Computed values

DD-RSH-CAM predicts that the point defect Rh_Zr in ordered Hf0.5Zr0.5O2 (space group P2_1) (ordered alloy) has a minimum Rh–O interatomic distance in charge state -3 of 2.00 Å, a magnitude of the Rh displacement from its lattice site for defect charge -3 of 0.96 Å, a minimum Rh–O interatomic distance in charge state -5 of 2.04 Å and a magnitude of the Rh displacement from its lattice site for defect charge -5 of 1.26 Å.